First-principles data

Ni2 Y3 Zn1 [P4/mmm], (101) facet, slab thickness = 6.5 Å / HISS (remark: doubtful: it includes the strain energy of another functional's geometry) / E<sub>surf</sub>: 1.46 J m⁻²
InSnSb [P63mc], (11-20) surface, 8.5 Å film / SOGGA (remark: doubtful: it includes the strain energy of another functional's geometry) / E<sub>surf</sub>: 0.51 J m⁻²